Task: estimate the r2SCAN result for Hf4GaC3 (space group P3m1).
Answer: crystal density 11.79 g/cm3, atomization energy per atom 7.35 eV per atom and DOS at the Fermi level 0.16 per eV per atom

Task: estimate the r2SCAN+U+rVV10 result for K3Cr4F12 (space group R-3).
Answer: crystal density 3.41 g/cm3

Q: What does r2SCAN+rVV10 give for KBi2CuS4 (space group Cmc21)?
A: The crystal density is 5.57 g/cm3, the decomposition energy (negative if stable) is 2 meV per atom and the atomization energy per atom is 3.47 eV per atom.

Q: What does PBE give for La2CSe (space group R-3m)?
A: The crystal density is 6.17 g/cm3, the decomposition energy (negative if stable) is 75 meV per atom, the atomization energy per atom is 5.73 eV per atom and the DOS at the Fermi level is 0.12 per eV per atom.